DFT results

DFT-PBEsol gives MgZn₅O₆ (P3̄m1) (under 3 GPa) a calculated band gap of 1.34 eV.
rVV10 predicts that W₂Nb₂S₄Te₃Se (Pm) has a calculated band gap of 0.00 eV.
r2SCAN+D3(BJ) predicts that Mg₂GeSiN₄ (I4̄) has a lowest optical-branch frequency at the BZ center (negative for an imaginary mode) of 277.6 1/cm, an average electronic part of the relative permittivity of 4.404, a directionally averaged long-wavelength refractive index of 2.099 and an optical birefringence (extraordinary minus ordinary) of 0.073.
vdW-DF3-opt2 gives La₂Rh (R3̄m) an electronic density of states near the Fermi level (within about 0.2 eV) of 1.064 states/eV per atom and an average vF of 3.634 10⁵ m/s.
hybrid DFT (HSE06) gives HfTiAu (P4/nmm) an electronic density of states near the Fermi level (within about 0.2 eV) of 0.259 states/eV per atom, a VRH shear modulus G of 71.74 GPa, a Young's modulus (Voigt–Reuss–Hill average) of 184.5 GPa, a C11 of 243.2 GPa, a C12 of 70.53 GPa and a C13 of 116.0 GPa.
PBEsol0 gives Ga₅N₃As₂ (R3m) (+2% isotropic strain within the (101̄0) plane) an atomic volume of 15.5 Å3/atom.
DFT (r2SCAN) gives HfNbSi₂O₇ (C2) (in the unit cell of HfVSi₂O₇) an electronic density of states near the Fermi level (within about 0.4 eV) of 0.355 states/eV per atom.
SCAN+rVV10 gives LiIO3 (P63) (+1.6% biaxial strain in the (0001) plane) (remark: doubtful: the cell isn't fully relaxed) a strain energy of 3.051 meV per atom and a mean in-plane stress (negative in compression) of 1.983 GPa.
hybrid DFT (HSE06) gives YAlSi (I41md) (remark: doubtful: it includes the strain energy of another functional's geometry) a formation enthalpy of -0.69 eV per atom.
BEEF-vdW gives Hf₄ZrS₆Se₄ (P3m1) a calculated direct gap Eg,dir of 1.273 eV.
DFT (r2SCAN) gives Co₂PtPdSi₂ (P4mm) (uniaxial [110] strain of +0.75%) an average transverse strain of -0.206 %.
DFT (r2SCAN) gives Ti₈PbGe₃ (Imm2) an atomic volume of 16.4 Å3/atom.
r2SCANh gives HgZnSSe (R3m) an atomic volume of 24.2 Å3/atom.
PET-MAD-S 1.6 (machine-learned potential) predicts that GaAlBN₃ (Imm2) has a formation enthalpy of -0.93 eV per atom.
DFT (r2SCAN) predicts that TiTa₂Ru (Immm) has an electronic density of states near the Fermi level (within about 0.2 eV) of 0.522 states/eV per atom, an average vF of 5.469 10⁵ m/s, a direction-averaged ωp of 5.490 eV and a ρ0λ averaged over transport directions of 10.44 10⁻¹⁶ Ω m².
DFT-PBEsol predicts that RbNaCdO₂ (C2/m) has a compression modulus of 43 GPa.
GAM predicts that ScAlN₂ (R3̄m) (under 2.5 GPa) has a calculated direct gap Eg,dir of 2.399 eV.
DFT (r2SCAN) gives LaPtAl₄Ge₂ (R3̄m) (in the unit cell of LaNiAl₄Ge₂) a lowest optical-branch frequency at the BZ center (negative for an imaginary mode) of 68.80 1/cm.
DFT-PBEsol predicts that CsRbGeBr₄ (I4mm) (+2% isotropic strain within the (110) plane) has a strain energy of 2.519 meV per atom and a mean in-plane stress (negative in compression) of 0.531 GPa.
DFT (r2SCAN) gives InAlSb2 (P4/mmm) (remark: doubtful: it relaxed to a cell whose proportions differ from the given one's by over 8%) an electronic density of states near the Fermi level (within about 0.2 eV) of 0.428 states/eV per atom, an average vF of 9.667 10⁵ m/s, a direction-averaged ωp of 7.581 eV, a bare in-plane plasma frequency ωp,ab of 8.226 eV, a Drude plasma frequency for light polarized along c of 6.091 eV and a ρ0λ averaged over transport directions of 10.23 10⁻¹⁶ Ω m².
hybrid DFT (HSE06) gives Mg₂ZnSSeTe (C2) an atomic volume of 26.1 Å3/atom.
DFT-PBEsol gives BeZn₃O₄ (P4̄m2) a hole eff. mass (directional harmonic avg.) of 0.615 mₑ, a VRH shear modulus G of 54.08 GPa, a Young's modulus (Voigt–Reuss–Hill average) of 145.6 GPa, a C11 of 239.1 GPa and a C12 of 79.72 GPa.
DFT (r2SCAN) predicts that LuScAs₂O₈ (I4̄m2) has a calculated band gap of 4.67 eV.
SCAN+rVV10 gives B₇N₄As₃ (I4̄m2) a formation enthalpy of -0.22 eV per atom.
r2SCAN+D4 gives InGa₄P₅ (I4̄m2) a static k value of 11.6.
PET-OMat-S (machine-learned potential) gives Ca₂ZrMnO₆ (Fm3̄m) (remark: not the ground state) a lowest optical-branch frequency at the BZ center (negative for an imaginary mode) of -203.2 1/cm.
DFT (r2SCAN) gives SiSn (I212121) an atomic volume of 26.8 Å3/atom.
rMS-RPBEl predicts that Ag₂InBS₄ (I4̄) (+3% isotropic strain within the (001) plane) has an atomic volume of 21.0 Å3/atom.
DFT (r2SCAN) gives HfPtNiZn (F4̄3m) (+2% isotropic strain within the (111) plane) a calculated band gap of 0.00 eV.
PET-MAD-S 1.6 (machine-learned potential) predicts that K₅NaO₂Po (P4/mmm) has a C44 of 6.97 GPa, a polycrystalline Poisson's ratio ν (Hill average) of 0.298, an isotropic aggregate VP of 3.498 km s⁻¹, a transverse acoustic velocity vT in polycrystalline form of 1.876 km s⁻¹ and an elastic Debye temperature θD of 197.4 K.
hybrid DFT (HSE06) gives TaPt₂S₂Se₄ (P3m1) a calculated band gap of 0.00 eV.
DFT-PBEsol predicts that RbMgInBr₆ (P312) (remark: without LO-TO splitting) has a highest phonon wavenumber at q = 0 (without LO–TO splitting) of 255 1/cm.